First-principles data

Within PBEsol, an O atom occupying a N lattice site in C3NTi4 (Pm-3m, cubic) (1/4 substitution) is found to have a mean density of states in a window of roughly ±0.4 eV centred on EF of 0.255 states/eV per atom.

CuNiS8Zn2 (P-1, triclinic) was studied in WC, where its mean density of states in a window of roughly ±0.4 eV centred on EF equals 0.402 states/eV per atom.

Cl substituting for O (next to 4 Ni) in AuNiO2 (P-4m2) (25% Cl) was studied in PBE+U, where its mean density of states in a window of roughly ±0.4 eV centred on EF equals 0.368 states/eV per atom, its spin polarisation in the vicinity of the Fermi level equals -20.84 %, its total magnetization of the cell equals 2.785 μ_B and its maximum atom-resolved spin moment equals 1.366 μ_B.

Within WC, a Li atom occupying an Ag lattice site in AgAl3Cu (P3m1, trigonal) (1/6 substitution) is found to have a mean density of states in a window of roughly ±0.4 eV centred on EF of 0.303 states/eV per atom.

IrO6W (P4/mmm, tetragonal) was studied in LDA, where its mean density of states in a window of roughly ±0.4 eV centred on EF equals 0.397 states/eV per atom.

Within LDA, a neutral vacant La site in B4C2La (P4/mmm, tetragonal) (periodic cell with 28 atoms) is found to have a mean density of states in a window of roughly ±0.4 eV centred on EF of 0.246 states/eV per atom.

Within PW91, C7Ta5Zr2 (C2/m, monoclinic) is found to have a mean density of states in a window of roughly ±0.4 eV centred on EF of 0.292 states/eV per atom.

NbTaC2 (P4/mmm) was studied in PW91, where its mean density of states in a window of roughly ±0.4 eV centred on EF equals 0.350 states/eV per atom.

Within r²SCAN, C4HfNbTa2 (P-1, triclinic) is found to have a mean density of states in a window of roughly ±0.4 eV centred on EF of 0.294 states/eV per atom.

Within PBEsol+D3, Bi substituting for Cu in a sheet of CuO (25% Bi) is found to have a mean density of states in a window of roughly ±0.4 eV centred on EF of 0.357 states/eV per atom.

N2TaW (Pmc2_1, orthorhombic) was studied in AM05, where its mean density of states in a window of roughly ±0.4 eV centred on EF equals 0.389 states/eV per atom.

Cd substituting for Al (next to 6 Al and 6 V) in TiV3Al2C2 (P3m1) (1 in 8) was studied in r²SCAN+SOC, where its mean density of states in a window of roughly ±0.4 eV centred on EF equals 0.492 states/eV per atom.